DFT results

compound  symmetry  case  theory  remark  result
ordered SnS₀.₅Se₀.₅  #38  -  r2SCAN+rVV10  -  theoretical bandgap 0.64 eV
Al4Ga3As7  R3m  R3m order with 29% unlike pairs  DFT-r2SCAN  doubtful: it includes the strain energy of another functional's geometry  formation energy from the elements -0.55 eV per atom